1. Pd13Al5 (C2/m): DFT-r2SCAN theoretical band gap 0.00 eV
2. Ba3BiP (P21/c): DFT-HSE06 theoretical band gap 1.11 eV
3. Hf2Au6Ga (C2/m): DFT-r2SCAN theoretical band gap 0.00 eV
4. Y6Ge3S14 (P3): DFT-HSE06 theoretical band gap 1.99 eV